Calculated properties

At the DFT-r2SCAN level, GaAl₂B₂N₅ in Imm2, #44 (under 8 GPa pressure) shows a distance from N to its farthest first-shell neighbor of 1.909 Å and a ΔV/V_0 of -2.915 %. According to optB88-vdW, CoNi₂ in I4/mmm, #139 (+0.5% isotropic strain within the (001) plane) has a theoretical band gap E_g of 0.0 eV. At the DFT-PBEsol level, Ba2LuAgO4 in P4/mmm shows a K_0 of 85 GPa. At the PET-OMat-S (machine-learned potential) level, Sr₂Zn₂In₂Cd₃Ga in C2, #5 (remark: doubtful: it relaxed to a cell whose proportions differ from the given one's by over 8%) shows a formation enthalpy of -0.3 eV atom⁻¹.